Within r2SCAN molecular dynamics, one impact of a neutral 75 eV Ar atom on bare W(110) (incident along the normal, on a line that passes 0.87 Å from W at the top and 0.84 Å from W 2.1 Å below the top, slab at 0 K, depths below the host's highest atom, negative above it) (remark: one trajectory, not a mean) is found to have a projectile–nearest-atom separation at 19.4 fs of 1.36 Å, a projectile–nearest-atom separation at 23.3 fs of 1.71 Å, a projectile–nearest-atom separation at 36.4 fs of 1.68 Å, a projectile–nearest-atom separation at 49.6 fs of 2.57 Å, a projectile–nearest-atom separation at 61.5 fs of 3.34 Å and a projectile–nearest-atom separation at 73.3 fs of 4.29 Å.

Within r2SCAN molecular dynamics, one impact of a neutral 50 eV Ar atom on hydroxylated monoclinic HfO2(-111), with 2.3 terminal OH and 2.3 bridging OH per nm², after 4.6 exchanges per nm² of OH for F (incident along the normal, aimed at a point 0.1 Å from the highest Hf atom, on a line that passes 1.88 Å from F 0.6 Å above the top and 0.10 Å from Hf 0.4 Å below the top, slab at 0 K, depths below the host's highest atom, negative above it) (remark: the pseudopotentials make the closest collision's repulsion too high; one trajectory, not a mean) is found to have a projectile–nearest-atom separation at 26.8 fs of 1.69 Å, a projectile–nearest-atom separation at 33.7 fs of 2.57 Å, a projectile–nearest-atom separation at 40.1 fs of 3.03 Å and a projectile–nearest-atom separation at 46.4 fs of 3.47 Å.

One impact of a neutral 50 eV Kr atom on Cl-passivated 2×1 Si(100) surface with each dimer atom capped by a single Cl (incident along the surface normal, on a trajectory passing 1.91 Å from the Si atom 1.2 Å below the top and 0.14 Å from the Si atom 2.5 Å below the top, substrate at 0 K, depth measured down from the topmost host atom, negative above it) was studied in r2SCAN molecular dynamics (remark: one trajectory, not a mean), where its projectile–nearest-atom separation at 796.2 fs equals 4.08 Å.

One impact of a neutral 25 eV Ar atom on α-quartz SiO2(0001) with a geminal silanol coverage of 9.7 nm⁻² after HF addition at 2.8 nm⁻² (incident along the normal, on a line that passes 1.49 Å from H 2.4 Å above the top and 1.65 Å from O 1.6 Å above the top, slab at 0 K, depths below the host's highest atom, negative above it) was studied in r2SCAN molecular dynamics (remark: one trajectory, not a mean), where its projectile–nearest-atom separation at 38.4 fs equals 1.71 Å, its projectile–nearest-atom separation at 39.9 fs equals 1.72 Å, its projectile–nearest-atom separation at 81.2 fs equals 2.30 Å, its projectile–nearest-atom separation at 158.7 fs equals 2.66 Å, its projectile–nearest-atom separation at 250.9 fs equals 2.83 Å and its projectile–nearest-atom separation at 304.8 fs equals 3.48 Å.